Task: estimate the r2SCAN meta-GGA result for Sr₁₂GdBi₁₁Cu₁₂S₃₆ (Pm) (remark: the magnetic order is undecided).
Answer: magnetization M 0.1 μ_B/atom

Task: estimate the r2SCAN meta-GGA result for CsNb3O7 (Pnma) (remark: the magnetic order is undecided).
Answer: magnetization M 0.2 μ_B/atom

Q: What does r2SCAN meta-GGA give for Ba₃TiO₅ (P4/nmm)?
A: The magnetization M is 0.0 μ_B/atom.

Task: estimate the r2SCAN meta-GGA result for ε-Ti2N (P42/mnm).
Answer: magnetization M 0.0 μ_B/atom